We ran r2SCAN+rVV10 on the reaction Br* + H* → HBr(g) (recombinative desorption) at two bonded surface atoms (Si-Br and Ge-H) on H-terminated Si(110) except at the reaction site (1.25 nm² slab cell) and found that its d(Br–H) at the TS (bond formed) is 1.47 Å, its d(Ge–H) at the TS (bond cleaved) is 2.55 Å, its d(Si–Br) at the TS (bond cleaved) is 2.72 Å and its lower bound on the imaginary frequency of the transition state is 76 cm-1.